At the DD-RSH-CAM level, Au_As in alpha-As2Se3 (Wyckoff position 4e, coordinated by 3 Se at 2.43 Å on average) shows a minimum Au–Se interatomic distance in charge state +2 of 2.47 angstrom, an off-center distance of the Au dopant, charge state +2 of 1.64 angstrom, a minimum Au–Se interatomic distance in charge state 0 of 2.42 angstrom, an off-center distance of the Au dopant, charge state 0 of 1.01 angstrom, a minimum Au–Se interatomic distance in charge state -1 of 2.44 angstrom and an off-center distance of the Au dopant, charge state -1 of 1.01 angstrom.